DFT results

Compound  Space group  System  Functional  Remark  Result
CaZn(CO3)2  R-3, rhombohedral  Zn_i  r²SCAN with HSE06 band edges  further charges may be stable  photoluminescence linewidth at 300 K for recombination of a valence-band hole with the defect in charge state +1 0.86 eV
ottemannite Sn2S3  Pnma, orthorhombic  Cl_S, Wyckoff 4c, x = 0.28, y = 0.25, z = 0.71  r²SCAN+rVV10 with HSE06 band edges  further charges may be stable  photoluminescence linewidth at 300 K for recombination of a valence-band hole with the defect in charge state -1 0.36 eV
Zr3SiO8  I-42m, tetragonal  Er_Zr, 2a site at (0, 0, 0)  r²SCAN with HSE06 band edges  -  PL FWHM (300 K, electron capture, initial charge 0) 0.63 eV
Ag2Al2TeS3  C2  Te on S's site, site 4c at 0.25 0.29 0.7  r²SCAN with HSE06 band edges  -  PL FWHM (300 K, electron capture, initial charge +1) 0.23 eV
Ba2InSbO6  Fm-3m  N on O's site  r²SCAN with HSE06 band edges  -  photoluminescence linewidth at 300 K for recombination of a valence-band hole with the defect in charge state -1 0.56 eV
ZrSnS3  Pnma, orthorhombic  Nb_Zr  r²SCAN+rVV10 with HSE06 band edges  -  photoluminescence linewidth at 300 K for recombination of a valence-band hole with the defect in charge state 0 0.29 eV
CaSnF6  R-3, rhombohedral  Sn_Ca  r²SCAN with HSE06 band edges  further charges may be stable  photoluminescence linewidth at 300 K for recombination of a valence-band hole with the defect in charge state 0 0.84 eV
InAl3P4  P-43m, cubic  P_In  r²SCAN with HSE06 band edges  -  photoluminescence linewidth at 300 K for recombination of a valence-band hole with the defect in charge state +1 0.28 eV
BaGeO3  P2_12_12_1, orthorhombic  Sb_Ge  r²SCAN with HSE06 band edges  -  photoluminescence linewidth at 300 K for recombination of a valence-band hole with the defect in charge state 0 0.82 eV
Ba3Lu4O9  R3  O vacancy, site 9b at 0.0 0.54 0.58  hybrid DFT (HSE06)  further charges may be stable  photoluminescence linewidth at 300 K for recombination of a valence-band hole with the defect in charge state +1 0.59 eV
NaErO2  C2/c, monoclinic  O_i  r²SCAN with HSE06 band edges  -  photoluminescence linewidth at 300 K for recombination of a valence-band hole with the defect in charge state -1 0.90 eV
TmAcWO6  P312  Zr on Tm's site  r²SCAN with HSE06 band edges  further charges may be stable  photoluminescence linewidth at 300 K for recombination of a valence-band hole with the defect in charge state 0 0.70 eV